Computed values

formula & space group & case & method & result \\
\hline
magnesium telluride (MgTe) & P6$_{3}$/mmc & under 4 GPa pressure & vdW-DF2 & median optical transition energy 4.745 eV \\
ordered Sn$_{0.25}$Ge$_{0.75}$Se$_{0.5}$Te$_{0.5}$ & R3m & -2.25% strain applied along the [1$\bar{1}$00] axis & r²SCAN+rVV10 & cell length a 4.059 Å; cell length c 43.16 Å; density 5.979 g/cc; average nearest-neighbour interatomic distance 2.743 Å; shortest Ge nearest-neighbour distance 2.641 Å; longest Ge–X distance (X = first-shell neighbor) 3.209 Å \\
TiMoSiC$_{3}$ & P3m1 & - & PET-OMat-S (machine-learned potential) & bulk modulus B$_{0}$ 186 GPa \\
Mn$_{4}$Ga$_{2}$GeC & P$\bar{3}$m1 & - & SevenNet-l3i5 (machine-learned potential) & cell volume per atom 12.5 Å^3/atom \\